Computed values

r²SCAN with HSE06 band edges predicts that PdGa on diamond(001) (remark: this method failed its lab check) has a ΦBn of 4.70 eV and a ΦBp of 0.60 eV.
r²SCAN with HSE06 band edges gives Zr on ZnTe(001) (remark: this method failed a lab check: a barrier's change between two contacts on one III–V crystal; this method failed a lab check: a barrier's change between two nitrides or other such compounds on Si or Ge) a ΦBn of 1.07 eV and a ΦBp of 0.89 eV.